Computed values

Calculations on the hafnium platinum nickel germanide Hf2PtNiGe2 [P-4m2] with GW (G₀W₀@PBE) yield a calculated bandgap of 0.71 eV.
With r2SCAN, we obtain for γ-TiH [P42/mmc] ((001) plane strained biaxially by +1.2%) a density of states within about 0.2 eV of the Fermi energy of 0.494 states/eV per atom, a Fermi velocity averaged over the Fermi surface of 2.785 10⁵ m/s, a total energy per atom referenced to zero strain of 1.526 meV/atom and a mean in-plane stress (negative in compression) of 2.228 GPa.
With r²SCAN+rVV10, we obtain for TiTaS3Te [P3m1] (under 0.5 GPa pressure) a calculated bandgap of 0.00 eV.
Calculations on intermetallic CoCu3Al5 [P2/m] (under 2 GPa pressure) with PW91 yield a density of states within about 0.2 eV of the Fermi energy of 0.429 states/eV per atom and a spin polarization near EF of -8.53 %.
Calculations on the hafnium vanadium selenide HfVSe4 [R-3m] with PBEsol yield a cell volume per atom of 20.6 Å^3/atom.
Calculations on Cd3PBi [Cmme] with PBEsol yield a formation energy per atom of 0.14 eV atom⁻¹.
With HSE06@PBE, we obtain for ordered Sn0.5Si0.25Ge0.25O2 [Pmmm] ((001) plane strained biaxially by +0.5%) a calculated bandgap of 2.81 eV.
Calculations on Sn2Ge3SiN8 [Cm] (+1.2% uniaxial strain along [001]) with PBEsol yield a harmonic average of the effective mass of holes over crystal directions of 0.827 m0, a total energy per atom referenced to zero strain of 1.624 meV/atom and a σ_uniaxial (tensile > 0) of 4.171 GPa.
Calculations on ordered W0.5Mo0.5S0.5Se1.5 [P3m1] with PBE0@PBE yield a calculated bandgap of 1.56 eV.
With GFN1-xTB (tight binding), we obtain for the zirconium titanium nitride ZrTi5N6 [C2/m] a cell volume per atom of 9.2 Å^3/atom.
With PBEsol, we obtain for ordered Sn0.125Si0.875 [Cm] an average nearest-neighbor distance at the 4-coordinate Sn site of 2.540 Å.
With r2SCAN, we obtain for a freestanding sheet of ordered W0.5Mo0.5SSe (uniaxially strained by +3.2% along a shortest lattice vector, transverse dimensions unchanged) an E_vac − E_VBM of 5.66 eV.
Calculations on InB4Sb5 [Cm] with MS2 (remark: doubtful: it includes the strain energy of another functional's geometry) yield a formation energy per atom of 0.39 eV atom⁻¹.
With LDA, we obtain for SbFeO3 [P4mm] a total magnetic moment per atom of 0.00 Bohr magnetons per atom.
With PBE+D3(BJ), we obtain for the zirconium palladium aluminum chloride Zr2Pd3AlCl2 [I-4m2] (under 0.5 GPa pressure) an a-axis lattice constant of 3.481 Å, a cell length c of 26.04 Å, a ρ_calc of 6.313 g/cm^3, a mean nearest-neighbor separation of 2.584 Å, a shortest Pd–neighbor distance in the first coordination shell of 2.461 Å and a first-shell Pd bond distance (max.) of 2.745 Å.
Calculations on Ge11C [P3m1] ((0001) plane strained biaxially by +0.8%) with r2SCAN yield a density of states within about 0.4 eV of the Fermi energy of 0.071 states/eV per atom, a total energy per atom referenced to zero strain of 1.457 meV/atom and a mean in-plane stress (negative in compression) of 1.420 GPa.